Computed values

We ran rev-vdW-DF2 on atomic I on PtSi(011) (axes b < a < c, Si-terminated) precovered with 4.4 PF₃ per square nanometre (cell cross-section 1.58 nm^2) (remark: the layer rearranges into a lower form than its reference; an adsorbed state may be short-lived; the search may have missed a lower arrangement of the layer) and found that its d(I_ads–Si_surf), shortest is 2.52 angstrom.